{"compound": "ordered In0.5Al0.5As0.5Sb0.5", "space_group": "R3m", "method": "SevenNet-l3i5 (machine-learned potential)", "energy of formation [eV/atom]": -0.24}
{"compound": "SnO", "system": "sheet, +1.2% uniaxial strain along a shortest lattice vector", "method": "DFT (PBE)", "energy relative to the unstrained cell [meV/atom]": -0.028, "uniaxial stress, positive in tension [N/m]": -0.022}